First-principles data

We ran DFT-PBEsol on anti-site disordering in Os2Al3 (I4/mmm) (long-range order parameter 0.00, where 1 is ordered and 0 random, begun with parallel moments) (remark: the lattice partly rebuilt itself on relaxing; a cell changed shape, which a film might not allow) and found that its ρ_calc is 10.6 g/cc and its volumetric strain with respect to the ideal crystal with an equal number of sites (error bar of at least 0.5 percentage points) is 5.7 %.
We ran r2SCAN+rVV10 on tetragonal P42/nmc ZrO2 with Er substituting 6.25% of the cation sites and charge-compensating vacancies on 1.56% of the O sites (on a (111) polar-phase template at +2% epitaxial strain, in its own energetically favored orientation, one Zr30Er2O63 quasirandom configuration) (remark: this method missed its lab check; the tetragonal cell is distorted, and is tetragonal only on average) and found that its εr^S (static, mean) is 36.4, its static relative permittivity perpendicular to the film plane, strain held fixed, 4-fold axis inclined about 55° to the normal is 27.2, its lowest eigenvalue of the clamped static dielectric tensor is 20.3, its median principal value of the static relative permittivity tensor, constant strain is 33.3 and its largest principal static relative permittivity ε^S is 55.5.
We ran PBEsol ΔSCF on r2SCAN+rVV10 geometries on an F atom (bonded to W; accepting an H bond from O; one of 4 alike) of intact adsorbed WF6 on amorphous HfO2 with 6.7 OH per nm² (coverage 0.84 per nm²) (remark: not checked against measurements; one small patch, and a learned potential made the glass; partly dissociated, with a bond stretched by over 18%; a bond of the surface opens) and found that its F 1s core-level shift (CLS) from the line of F bound to W in gas-phase WF6 is -3.72 eV.
When CH2OH adsorbed on the Rh(111) surface is calculated with r2SCAN+rVV10//rev-vdW-DF2 (remark: the same calculation in rev-vdW-DF2 missed its lab check; the slab's lower magnetic state isn't used), the formation energy referenced to gas-phase CH4, H2O and H2 is 0.87 eV.
When gaseous Rh(OAc) (name: (acetato)rhodium) is calculated with binary-encounter-Bethe (BEB) theory on Hartree-Fock orbitals with an ωB97M-V threshold (remark: not checked against measurements; Hartree-Fock's electronic state may differ from DFT's), the peak total electron-impact ionisation cross-section is 13.1 Å² and the electron energy at the ionization cross section maximum is 86 eV.
We ran r2SCAN-D4//ωB97X-D3(BJ) on GaI3⁻ production from (GaI3)2(g) by electron attachment with loss of neutral GaI3 (remark: not checked against measurements) and found that its thermochemical reaction threshold ΔE(0 K) is -1.52 eV.
We ran r2SCAN-D4//ωB97X-D3(BJ) on the gas-phase abstraction ZrCl4 + CH3 → ZrCl3 + CH3Cl (remark: the same calculation in ωB97M-V missed its lab check on activation energies; the saddle lies below the separated products) and found that its activation enthalpy at 298 K relative to the separated reactants on the doublet surface is 81.9 kJ/mol.
We ran ωB97M-V/SMD//B3LYP-D4 with no outer waters on the aqueous conversion of [Co(NO3)(H2O)5]⁺ (octahedral, quartet, ligand bound by 1 O) to [Co(NO3)(H2O)4]⁺ (octahedral, quartet, ligand bound by 2 O) (balanced by liquid water; ligand, in any protonation state: nitrate) (remark: not checked against measurements) and found that its Gibbs energy change under standard-state conditions at 25 °C is 3.6 kJ/mol.
When the gas-phase dissociative ionization e⁻ + SiOF → SiF + O⁺ + 2 e⁻ is calculated with PBE0-D3(BJ)//ωB97X-D3(BJ) (remark: not checked against measurements), the thermochemical reaction threshold ΔE(0 K) is 19.38 eV.
We ran rev-vdW-DF2//r2SCAN+rVV10 on the reaction Ru(EtCp)(NC4H4) → Ru(EtCp)* + NC4H4* (Ru(EtCp)(NC4H4) = (ethylcyclopentadienyl)(pyrrolyl)ruthenium) on bare C54 TiSi2(001) surface (in-plane cell area 1.57 nm²) (remark: not checked against measurements; the slab has a lower form) and found that its energy of the adsorbed products relative to the separated reactants is -3.93 eV.
We ran r2SCAN + SOC + Boltzmann transport with a constant mean free path on BaRhGe3 (I4mm) (DFT-r2SCAN optimised crystal structure) (remark: the same calculation in r2SCAN missed its lab check; a component's sign depends on the scattering that is assumed) and found that its ordinary low-field Hall coefficient RH for B ∥ a at 295 K (negative for electrons) is -0.725 ×10⁻¹⁰ m³/C, its low-field ordinary RH (295 K, H ∥ c) is 2.72 ×10⁻¹⁰ m³/C and its directional mean of the ordinary Hall coefficient for ωcτ ≪ 1 at 295 K (RH < 0 for electrons) is 0.422 ×10⁻¹⁰ m³/C.
We ran hybrid DFT (HSE06) on Zn on Pb's site in tetragonal PbTiO3 (P4mm) and found that its only stable charge state is 0.00 e.
We ran DD-r2SCAN on Zn on La's site in hexagonal La2O3 (P-3m1) (net spin 2 μB at charge +1 and 1 μB at charge 0) (remark: the same atoms are lower as another defect) and found that its configuration coordinate displacement ΔQ for the +1/0 transition is 3.62 amu^½ Å and its largest atomic displacement between the +1 and 0 charge states is 0.20 Å.
When the gas-phase electron-impact dissociative ionization e + TiCl2(NH3) → TiCl(NH3)⁺ + Cl + 2e is calculated with PBE0-D3(BJ)//ωB97X-D3(BJ) (remark: not checked against measurements), the thermochemical reaction threshold ΔE(0 K) is 10.99 eV.
When an In-vacancy complex (InSi–VSi) in Si (charge -2, spin 1/2, about C2h symmetry, nucleus: Si with 3 Si at 2.34 to 2.39 Å and 1 In at 2.83 Å, with the most spin, mean of 4 alike) is calculated with PBEsol on HSE06 geometries (remark: the isotropic part lacks core polarization), the isotropic hyperfine interaction with the ²⁹Si nucleus is -125 MHz and the b(²⁹Si) (A∥ = a + 2b) is -12.1 MHz.
We ran rev-vdW-DF2//r2SCAN+rVV10 on the reaction Hf(MeCp)2Me(OMe) → C14H19HfO* + H* (by C-H scission; Hf(MeCp)2Me(OMe) = methoxo(methyl)bis(methylcyclopentadienyl)hafnium) at a full inhibitor layer of (dimethylamino)trimethylsilane (bound by SiMe3(NMe2) → SiC5H14N* + ½ H2; 1.9 per nm²) on Ru (0001), bare (in-plane cell area 1.57 nm²) (remark: not checked against measurements; an unconfirmed saddle; the inhibitors move aside, over an unknown barrier) and found that its TS energy relative to separated reactants is 0.41 eV, its reaction barrier from the adsorbed state is 0.98 eV and its increase in TS energy caused by the inhibitor, relative to the uninhibited surface, each at its best site is 2.14 eV.
We ran DFT (r2SCAN) on Co migration by the interstitial mechanism in Ti (P63/mmc) (remark: this method missed its lab check; a lower path may be missing) and found that its energy of the highest transition state relative to the substitutional impurity is 0.98 eV.
We ran DFT-PBEsol on MoSi2 (C11b), (334)[1-10] symmetric tilt grain boundary (remark: not checked against measurements) and found that its ideal work of separation is 3.32 J/m^2.
We ran ωB97M-V//ωB97X-D3(BJ) on the gas-phase dissociative ionization e⁻ + RhH3 → RhH2 + H⁺ + 2 e⁻ (remark: not checked against measurements) and found that its thermochemical reaction threshold ΔE(0 K) is 16.25 eV.
We ran r2SCAN molecular dynamics on the N primary knock-on atom (PKA) in Si3N4 (β-Si3N4 type, PKA site: off 3-fold axes, CN = 3 (Si), cell: 182 atoms, 0 K, PKA direction: [0.1 -0.05 -0.05 1], angle to a PKA→neighbor bond vector = 38°, impact parameter b = 1.1 Å for Si at 1.4 Å along the recoil direction, E_PKA = 20.6 eV, one trajectory) and found that its PKA displacement magnitude Δr(t = 292.77 fs) is 3.65 Å.
We ran PBE0-D3(BJ)//ωB97X-D3(BJ) on the entrance-channel complex of the gas-phase NbCl5 + H2O2 → Nb(OOH)Cl4 + HCl protolysis (singlet spin state) (remark: not checked against measurements) and found that its relative enthalpy at 298 K (vs. separated reactants) is -57.4 kJ/mol.
When the intermediate structure of parallel bilayer WSe2 halfway between the AbA BcB and AbA CaC configurations (under a normal load of 2 GPa, stacking sequence read from the bottom, uppercase = anion) is calculated with DFT (LDA) (remark: not checked against measurements), the stacking energy (enthalpy) relative to AbA BcB is 33.55 meV per unit cell and the vdW gap d_vdW (atomic plane to atomic plane) is 3.003 Å.
We ran scalar-relativistic ωB97M-V on the He + Sn system (two neutral atoms in free space) (ΔE = E_pair − ΣE_atom, lowest electronic state identified) (remark: not checked against measurements) and found that its potential energy of interaction with the atoms 2.4 Å apart is 0.075 eV and its potential energy of interaction with the atoms 2.6 Å apart is 0.022 eV.
We ran rev-vdW-DF2 on adsorbed NH3 on Si-terminated Mo5Si3(110) and found that its zero-point energy change on adsorption (ΔZPE) is 0.11 eV, its q_Bader(ads) is 0.07 e, its adsorption-induced work function change at a coverage of one adsorbate per 1.01 nm² is -0.71 eV and its harmonic ν_max of the adsorbate is 3419 1/cm.
We ran r2SCAN on HSE06 geometries on a N-on-Ga antisite (NGa) in GaN (charge +1, spin 1/2, about C3v symmetry, nucleus: Ga with 4 N at 1.93 to 1.94 Å, 4.9 Å from the atom with the most spin) and found that its e²qQ/h for ⁶⁹Ga is 5.35 MHz and its spin density integrated over the atom's Voronoi cell is 0.001 electrons.
When the (100) face of cubic TaN carrying 20.8 adsorbed chlorine atoms per nm², with no adsorbates beforehand (0.77 nm² slab cell) is calculated with r2SCAN+rVV10 (remark: a rebuilt layer, which a real surface needn't reach; r2SCAN+rVV10's magnetism here may be an artefact; the slab may be too thin; the starting surface has a lower form), the mean QTAIM (Bader) atomic charge in the starting surface, surface Ta subsequently bonded to 1 added Cl is 1.94 e, the average Bader charge on surface Ta atoms with 1 added Cl, after surface modification is 2.11 e, the mean Ta–N back-bond length before modification, for back bonds that stay intact, surface Ta bonded to 1 of the added Cl is 2.191 Å and the final mean length of surviving Ta–N back bonds at surface Ta coordinated by 1 added Cl is 2.189 Å.
We ran ωB97M-V//ωB97X-D3(BJ) on the MoF4Cl + F⁺ dissociation channel of isolated MoF5Cl⁺ (remark: not checked against measurements) and found that its E_diss at 0 K is 9.18 eV.
We ran ωB97M-V//ωB97X-D3(BJ) on the gas-phase electron-impact dissociative ionization e + OsOF3 → OsF3⁺ + O + 2e (remark: not checked against measurements; unsure, as CCSD(T) disagrees) and found that its thermochemical reaction threshold ΔE(0 K) is 14.85 eV.
We ran r2SCAN+rVV10 on a freestanding (011)-oriented Hf0.5Zr0.5O2 thin film 8 cation layers thick, cut from the ferroelectric orthorhombic Pca2_1 phase (polar c axis, layer-by-layer Hf/Zr ordering, 1 adsorbed HCl per face per 37 Å² surface unit cell) (remark: not checked against measurements; it may have no barrier to the lower form; only metastable) and found that its cation interlayer distance d_7,8, counted from the positive polar face is 1.574 Å.
When Ti on the Ni site at the Σ3 (112)[1-10] symmetric tilt grain boundary of CsCl-type NiAl (boundary loaded with 2.49 solute atoms per nm²) is calculated with LAK + Landauer transport (remark: the same calculation in r2SCAN missed its lab check on pure metals' clean boundaries; may not be converged), the solute-induced increase in specific grain boundary resistance is 0.41 fΩ m², the Sharvin-corrected specific resistance is 0.716 fΩ m², the electron reflection coefficient R (mean) is 42.8 % and the Landauer conductance per unit area is 0.5977 ×10¹⁵ S/m².
When an O atom (bonded to 2 Ga and 1 Zn; 3.29 Å from the defect) at an O vacancy holding one H (charge -1; as H on metal; the missing O was bonded to 1 In, 1 Ga and 1 Zn; nearest metals Ga at 1.8 Å, Zn at 1.9 Å, In at 2.6 Å, Ga at 2.8 Å and Ga at 3.4 Å) in a-InGaZnO4 (low density, 5.53 g/cc) is calculated with DFT (r2SCAN) (remark: such values missed their lab check; a learned potential made the glass; metals trap two of the electrons, and in HSE06 such forms are almost never as stable as charge +1), the ¹⁷O NMR quadrupolar coupling parameter C_Q is -4.75 MHz and the electric field gradient asymmetry parameter is 0.85.
We ran transition-state theory on optB88-vdW//r2SCAN+rVV10 on the reaction Mo(NtBu)2(NMe2)2 → Mo(NtBu)(NMe2)2* + NtBu* (Mo(NtBu)2(NMe2)2 = bis(tert-butylimido)bis(dimethylamido)molybdenum) at a full inhibitor layer of trimethoxy(propyl)silane (bound by Si(nPr)(OMe)3 → SiC5H13O2* + CH2O* + ½ H2; 2.0 per nm²), less one molecule per cell, on W (110), bare (10 Pa gas pressure, 1.48 nm² cell) (remark: not checked against measurements; a higher saddle may lie on the way; the reference layer relaxed to a lower form; with estimated vibrations) and found that its log10 of the surface reaction rate constant relative to the adsorbed state, k in s⁻¹, T = 250 °C is -5.4.